## YPdAl in Pnma
r²SCAN results
mean Bader basin volume (Y): 15.8 Å³
mean Bader basin volume (Pd): 30.5 Å³
mean Bader basin volume (Al): 13.1 Å³

## Ca2AsH in P4/nmm
r²SCAN results
mean Bader basin volume (Ca): 14.1 Å³
mean Bader basin volume (As): 42.0 Å³
mean Bader basin volume (H): 9.3 Å³

## Sc4GaAlN2 in P-6m2
r²SCAN results
mean Bader basin volume (Sc): 10.7 Å³
mean Bader basin volume (Ga): 27.0 Å³
mean Bader basin volume (Al): 28.5 Å³
mean Bader basin volume (N): 14.5 Å³

## CeNiGe in P63/mmc
r²SCAN results
mean Bader basin volume (Ce): 19.9 Å³
mean Bader basin volume (Ni): 16.3 Å³
mean Bader basin volume (Ge): 21.3 Å³

## Sc3Hf5As8 in R-3m
r²SCAN results
mean Bader basin volume (Sc): 11.0 Å³
mean Bader basin volume (Hf): 14.2 Å³
mean Bader basin volume (As): 26.8 Å³

## NaAgCl3 in R-3c
r²SCAN results
mean Bader basin volume (Na): 11.1 Å³
mean Bader basin volume (Ag): 15.8 Å³
mean Bader basin volume (Cl): 30.4 Å³

## AcIrBeN in P4/nmm
r²SCAN results
mean Bader basin volume (Ac): 21.7 Å³
mean Bader basin volume (Ir): 23.1 Å³
mean Bader basin volume (Be): 1.9 Å³
mean Bader basin volume (N): 17.0 Å³

## Li2Pt in P6/mmm
r²SCAN results
mean Bader basin volume (Li): 3.3 Å³
mean Bader basin volume (Pt): 33.3 Å³